{"compound": "TlSe-type In0.5Ga0.5Te", "space_group": "I4/mcm", "system": "+1% [100] uniaxial strain", "method": "DFT-HSE06", "calculated smallest direct gap [eV]": 0.259}
{"compound": "trigonal PbHgSSe", "space_group": "P3m1", "method": "HSEsol", "calculated smallest direct gap [eV]": 1.271}
{"compound": "CaBi2TiO6", "space_group": "R3", "system": "at 8 GPa", "method": "DFT-HSE06", "calculated smallest direct gap [eV]": 4.093}
{"compound": "orthorhombic ZnGa2O4", "space_group": "Cmcm", "method": "DFT-PBEsol", "calculated smallest direct gap [eV]": 1.928}
{"compound": "tetragonal RbGaHf2O6", "space_group": "P4/mmm", "method": "HSE06@PBE", "calculated smallest direct gap [eV]": 3.485}
{"compound": "hexagonal CsPbSiO3F", "space_group": "P-6m2", "method": "DFT-HSE06", "calculated smallest direct gap [eV]": 4.859}
{"compound": "rhombohedral SrIn2CdCl6", "space_group": "R3", "system": "constrained to the CaIn2CdCl6 lattice", "method": "HSE12", "calculated smallest direct gap [eV]": 4.599}
{"compound": "KHTeO3", "space_group": "P-1", "method": "DFT-HSE06", "calculated smallest direct gap [eV]": 4.789}
{"compound": "monoclinic AsFCl2", "space_group": "Cm", "system": "under 1 GPa", "method": "HSE06+D3(BJ)", "calculated smallest direct gap [eV]": 4.542, "hole mass (harmonic mean over directions) [m_e]": 1.419}
{"compound": "orthorhombic ScAgHfSe4", "space_group": "Imma", "method": "DFT-HSE06", "calculated smallest direct gap [eV]": 1.121}
{"compound": "tetragonal NbVO5", "space_group": "P4/nmm", "system": "-1% [001] uniaxial strain", "method": "GW (G0W0 from r2SCAN)", "calculated smallest direct gap [eV]": 3.194}
{"compound": "rhombohedral Na2ZnSnCl6", "space_group": "R3", "system": "constrained to the Na2CdSnCl6 lattice", "method": "DD-r2SCANH", "calculated smallest direct gap [eV]": 5.134}
{"compound": "monoclinic C2N4O4S3", "space_group": "C2/c", "system": "under 3 GPa", "method": "r2SCAN+rVV10", "calculated smallest direct gap [eV]": 1.702}
{"compound": "triclinic C18H16N2O4", "space_group": "P-1", "system": "(100) plane strained biaxially by -1%", "method": "PBEsol0", "calculated smallest direct gap [eV]": 4.318}
{"compound": "MgCd5Te6", "space_group": "C222", "method": "RS-DDH", "calculated smallest direct gap [eV]": 1.681}
{"compound": "orthorhombic LaInHgS3", "space_group": "Cmcm", "method": "DFT-r2SCAN", "calculated smallest direct gap [eV]": 1.228}